Computed values

Task: estimate the PBEsol result for the (010) surface of CdZn4Se4Te in Imm2 (4.1 Å film).
Answer: surface energy σ 0.31 J/m^2